DFT results

Formula; Space group; experiment; Method; Result
monoclinic strontium yttrium niobate; P2₁/c, monoclinic; -; r2SCAN shifted to the HSE06 gap; "static index of refraction (electronic only) 2.00; high-frequency relative permittivity 4.02; real part of the complex refractive index at 589 nm 2.05; long-wavelength Δn 0.010; birefringence at 589 nm 0.011; Abbe value 32"
monoclinic MgPa₂Sb₂N₂; C2/m, monoclinic; -; r2SCAN shifted to the HSE06 gap; "static index of refraction (electronic only) 4.58; high-frequency relative permittivity 21.0; real part of the complex refractive index at 589 nm 3.78; long-wavelength Δn 0.325; birefringence at 589 nm 0.720; absorption threshold for vertical transitions at α = 1 μm⁻¹ 0.72 eV"
triclinic ScPSe₃S; P1̄, triclinic; -; r2SCAN+rVV10 shifted to the HSE06 gap; "static index of refraction (electronic only) 2.60; high-frequency relative permittivity 6.75; real part of the complex refractive index at 589 nm 2.87; long-wavelength Δn 0.285; birefringence at 589 nm 0.442; absorption threshold for vertical transitions at α = 1 μm⁻¹ 2.18 eV"
monoclinic Mo₃HfCs₂O₁₂; C2/c, monoclinic; -; r2SCAN shifted to the HSE06 gap; "static index of refraction (electronic only) 1.84; high-frequency relative permittivity 3.37; real part of the complex refractive index at 589 nm 1.88; long-wavelength Δn 0.057; birefringence at 589 nm 0.061; Abbe value 30"
triclinic C₁₃H₁₀N₂O₄; P1̄, triclinic; -; r2SCAN+rVV10 shifted to the HSE06 gap; "static index of refraction (electronic only) 1.87; high-frequency relative permittivity 3.49; real part of the complex refractive index at 589 nm 1.95; long-wavelength Δn 0.293; birefringence at 589 nm 0.347; Abbe value 13"
monoclinic C₁₂H₁₂N₄; C2/c, monoclinic; -; r2SCAN+rVV10 shifted to the HSE06 gap; "static index of refraction (electronic only) 2.09; high-frequency relative permittivity 4.38; real part of the complex refractive index at 589 nm 2.58; long-wavelength Δn 0.701; birefringence at 589 nm 1.542; absorption threshold for vertical transitions at α = 1 μm⁻¹ 1.88 eV"
hexagonal vanadium diselenide; P6̄m2, hexagonal; -; r2SCAN+rVV10 shifted to the HSE06 gap; "static index of refraction (electronic only) 3.89; high-frequency relative permittivity 15.1; real part of the complex refractive index at 589 nm 4.12; long-wavelength Δn 0.753; birefringence at 589 nm 0.602; absorption threshold for vertical transitions at α = 1 μm⁻¹ 0.89 eV"
monoclinic Pb₂O₂H₂BrCl; Cm, monoclinic; -; r2SCAN shifted to the HSE06 gap; "static index of refraction (electronic only) 2.11; high-frequency relative permittivity 4.45; real part of the complex refractive index at 589 nm 2.19; long-wavelength Δn 0.193; birefringence at 589 nm 0.237; Abbe value 18"
Mg(NO3)2·6H2O; P21/c; refractive index = 1.34 (nitromagnesite, at 589 nm, least principal value); r2SCAN+rVV10 shifted to the HSE06 gap; "static index of refraction (electronic only) 1.51; high-frequency relative permittivity 2.27; real part of the complex refractive index at 589 nm 1.52; long-wavelength Δn 0.193; birefringence at 589 nm 0.205; Abbe value 51"
Sr3Ac2UN6; C2/m; -; r2SCAN shifted to the HSE06 gap; "static index of refraction (electronic only) 2.55; high-frequency relative permittivity 6.51; real part of the complex refractive index at 589 nm 2.85; long-wavelength Δn 0.097; birefringence at 589 nm 0.160; absorption threshold for vertical transitions at α = 1 μm⁻¹ 2.31 eV"
SrCa(OH)2Cl2; P3m1; -; r2SCAN shifted to the HSE06 gap; "static index of refraction (electronic only) 1.65; high-frequency relative permittivity 2.73; real part of the complex refractive index at 589 nm 1.67; long-wavelength Δn 0.006; birefringence at 589 nm 0.008; Abbe value 52"
monoclinic GaBiLi₄O₆; C2, monoclinic; -; r2SCAN shifted to the HSE06 gap; "static index of refraction (electronic only) 1.94; high-frequency relative permittivity 3.75; real part of the complex refractive index at 589 nm 1.99; long-wavelength Δn 0.067; birefringence at 589 nm 0.074; Abbe value 25"
Na2NiFeF7; Imma; -; r2SCAN+U shifted to the HSE06 gap; "static index of refraction (electronic only) 1.48; high-frequency relative permittivity 2.19; real part of the complex refractive index at 589 nm 1.50; long-wavelength Δn 0.018; birefringence at 589 nm 0.021; Abbe value 38"
AgCdGaF6; P-31c; -; r2SCAN shifted to the HSE06 gap; "static index of refraction (electronic only) 1.52; high-frequency relative permittivity 2.32; real part of the complex refractive index at 589 nm 1.53; long-wavelength Δn 0.022; birefringence at 589 nm 0.023; Abbe value 57"
rhombohedral BiLiS₂; R3̄m, rhombohedral; -; r2SCAN shifted to the HSE06 gap; "static index of refraction (electronic only) 3.05; high-frequency relative permittivity 9.33; real part of the complex refractive index at 589 nm 3.46; long-wavelength Δn 0.121; birefringence at 589 nm 0.149; absorption threshold for vertical transitions at α = 1 μm⁻¹ 2.47 eV"
trigonal Nb₂ZrBaO₈; P3̄m1, trigonal; -; r2SCAN shifted to the HSE06 gap; "static index of refraction (electronic only) 1.85; high-frequency relative permittivity 3.42; real part of the complex refractive index at 589 nm 1.88; long-wavelength Δn 0.073; birefringence at 589 nm 0.076; Abbe value 35"